Computed values

Within r²SCAN, antiperovskite SnMn3N (space group #221) is found to have a field gradient Vzz (Mn) of -6.50 ×10²¹ V/m², a field gradient's asymmetry (Mn) of 0.29, a quadrupole coupling size (Mn) of 51.9 MHz, a highest NQR line (Mn) of 15.3 MHz, a field gradient Vzz (Sn) of 4.65 ×10²¹ V/m² and a field gradient's asymmetry (Sn) of 0.00.

NaSi17 (space group Fd-3m) was studied in r²SCAN, where its field gradient Vzz (Na) equals 0.00 ×10²¹ V/m².

Within r²SCAN, AlW3V3 (space group #2) is found to have a field gradient Vzz (Al) of -0.23 ×10²¹ V/m², a field gradient's asymmetry (Al) of 0.67, a quadrupole coupling size (Al) of 0.825 MHz and a highest NQR line (Al) of 0.231 MHz.

Within r²SCAN, AlNi14Sb (space group #123) is found to have a field gradient Vzz (Al) of -0.31 ×10²¹ V/m², a field gradient's asymmetry (Al) of 0.00, a quadrupole coupling size (Al) of 1.11 MHz, a highest NQR line (Al) of 0.334 MHz, a field gradient Vzz (Sb) of 2.33 ×10²¹ V/m² and a field gradient's asymmetry (Sb) of 0.00.

GaFe3B (space group #12) was studied in r²SCAN, where its field gradient Vzz (Ga) equals 5.33 ×10²¹ V/m², its field gradient's asymmetry (Ga) equals 0.63, its quadrupole coupling size (Ga) equals 22.0 MHz, its highest NQR line (Ga) equals 11.7 MHz, its field gradient Vzz (B) equals -0.13 ×10²¹ V/m² and its field gradient's asymmetry (B) equals 0.74.

Within r²SCAN, Zr2Ir2In (space group P4/mbm) is found to have a field gradient Vzz (Zr) of 9.73 ×10²¹ V/m², a field gradient's asymmetry (Zr) of 0.45, a quadrupole coupling size (Zr) of 41.4 MHz, a highest NQR line (Zr) of 12.0 MHz, a field gradient Vzz (In) of 6.66 ×10²¹ V/m² and a field gradient's asymmetry (In) of 0.00.

Within r²SCAN, Ni4MgSr2Ge3 (space group #115) is found to have a field gradient Vzz (Sr) of 2.13 ×10²¹ V/m², a field gradient's asymmetry (Sr) of 0.53, a quadrupole coupling size (Sr) of 15.7 MHz, a highest NQR line (Sr) of 2.55 MHz, a field gradient Vzz (Mg) of 0.74 ×10²¹ V/m² and a field gradient's asymmetry (Mg) of 0.00.

BaNiC2 (space group Amm2) was studied in r²SCAN, where its field gradient Vzz (Ba) equals -21.1 ×10²¹ V/m², its field gradient's asymmetry (Ba) equals 0.03, its quadrupole coupling size (Ba) equals 121 MHz, its highest NQR line (Ba) equals 60.3 MHz, its field gradient Vzz (Ni) equals 12.3 ×10²¹ V/m² and its field gradient's asymmetry (Ni) equals 0.10.